DFT results

Pt-Ni-Au compound PtNi6Au in No. 123, biaxially strained by -1.5% in the (001) plane by r2SCAN → density of states within about 0.2 eV of the Fermi level 1.279 states/eV per atom, spin polarisation near the Fermi level -75.79 %, largest spin moment on one atom 0.788 μB